HSE06@PBE gives H2Cd2O2BrCl in P3m1, trigonal ((2,2) superlattice) a computed energy band gap of 2.78 eV.
PBE+rVV10L+U gives a sheet of MnBi2Te4 (two layers, parallel, Te over Bi) an IP of 4.70 eV.